First-principles data

r²SCAN gives a Ta substitutional on Th (Ta_Th) in thorium chromium silicide ThCr₂Si₂ (space group No. 139) (1 in 5) (remark: doubtful: it includes the strain energy of another functional's geometry) a substitution energy of 3.93 eV.

r2SCAN+D3(BJ) predicts that the (110) surface of silver selenide AgSe (space group No. 216) (10.5 Å film) has a work function of 6.04 eV.